Computed values

PBEsol predicts that Br6 K2 V1 (001) in C2/m (film 17.8 angstroms in thickness) has a surface energy of 0.07 J/m².

r2SCAN predicts that the (110) surface of Nb2V2C3 in C2/m (8.7 Å film) has a surface energy of 3.18 J/m².

PET-OMat-S (machine-learned potential) predicts that the (010) surface of RuCoCu2Al5 in Imm2 (12.3 Å film) has a surface energy of 1.05 J/m².

r²SCAN+SOC gives the (110) surface of Li2PtAl in F-43m (8.5 Å film) a surface energy of 1.13 J/m².